First-principles data

Compound  Symmetry  Case  Functional  Result
Ga3As2Bi  Cm  Ge substituting for As (site 1 of 4), 25% Ge  GGA-PBE  lattice constant a 22.23 Å; lattice constant b 4.129 Å; lattice constant c 7.404 Å; mean distance from the doped site to its 4 nearest neighbours 2.478 Å; change in volume per atom -0.058 %
F6HgMnRb2  #225  -  GGA-PBEsol  lattice constant a 9.160 Å; density 4.671 g/cm³; mean distance to the nearest neighbour 2.207 Å; mean distance from Rb to its 12 nearest neighbours 3.272 Å
SrZn13  #226  Zn-site Mg (Mg(Zn)) (12-fold site), 1 in 26  GGA-PBEsol  lattice constant a 12.10 Å; mean distance from the doped site to its 12 nearest neighbours 2.673 Å; change in volume per atom 1.609 %
MoNbS2Se2  #187  S-site Bi (Bi(S)), 12.5% Bi  PBE+D3(BJ)  lattice constant a 3.303 Å; lattice constant c 12.46 Å; mean distance from the doped site to its 3 nearest neighbours 2.869 Å; change in volume per atom 2.347 %
MoSeTe  #187  Te-site Sb (Sb(Te)), 1 in 8  PBE+D3(BJ)  lattice constant a 3.353 Å; lattice constant c 13.32 Å; mean distance from the doped site to its 3 nearest neighbours 2.775 Å; change in volume per atom -0.966 %
MgSSnTe  #160  -  LDA  lattice constant a 4.060 Å; lattice constant c 20.19 Å; density 5.231 g/cm³; mean distance to the nearest neighbour 2.794 Å; shortest distance between two atoms 2.600 Å
Cu4KS3  #123  S-site Br (Br(S)) (8-fold site), 1 in 12  GGA-PBEsol  lattice constant a 3.848 Å; lattice constant c 9.306 Å; mean distance from the doped site to its 8 nearest neighbours 2.794 Å; change in volume per atom 3.971 %
Al2AsInP2  #156  In-site Pb (Pb(In)), 1 in 4  GGA-PBEsol  lattice constant a 4.021 Å; lattice constant c 9.952 Å; mean distance from the doped site to its 4 nearest neighbours 2.668 Å; change in volume per atom 1.655 %
PdPtSi2  #11  Si-site Ge (Ge(Si)) (site 1 of 2), 6.25% Ge  r²SCAN  lattice constant a 5.597 Å; lattice constant b 3.570 Å; lattice constant c 6.023 Å; mean distance from the doped site to its 8 nearest neighbours 2.656 Å; change in volume per atom 0.588 %
CaLa2S4  I-42d  -  r²SCAN  lattice constant a 8.685 Å; lattice constant c 8.750 Å
HfMoN2  #187  -  GGA-PBEsol  lattice constant a 2.975 Å; lattice constant c 5.503 Å; density 11.91 g/cm³; mean distance to the nearest neighbour 2.179 Å; shortest distance between two atoms 2.156 Å
C5GeSi6  #1  -  GGA-PBEsol  lattice constant a 3.126 Å; lattice constant b 6.487 Å; lattice constant c 7.252 Å